Calculated properties

the reaction Ir(CH2CHCH2)3* → Ir(CH2CHCH2)2* + CH2CHCH2* on Ir(211) precovered with 7.7 NH per nm², 1.82 nm² cell
functional: harmonic transition-state theory on optB88-vdW//rev-vdW-DF2
remark: the same calculation in rev-vdW-DF2 missed its lab check on clean surfaces' barriers; may be too fast, as any rise to the separated fragments isn't counted
log10 of the forward rate coefficient in s⁻¹ at 200 °C: 7.3
log10 of the forward rate coefficient in s⁻¹ at 300 °C: 8.3
log10 of the forward rate coefficient in s⁻¹ at 400 °C: 9.0
common logarithm of the reaction probability per surface collision from the gas phase at 300 °C, layer blocking not included: 0.0